Simulation summary

According to PBEsol, W2IrNi in Pmmm (cell parameters taken from W2IrPt) has a calculated band gap of 0.00 eV.
At the SevenNet-l3i5 (machine-learned potential) level, MgIn2HfO6 in R3 (-3% uniaxial strain along [11-20]) shows an energy relative to the unstrained cell of 6.126 meV/atom and a uniaxial stress, positive in tension of -5.083 GPa.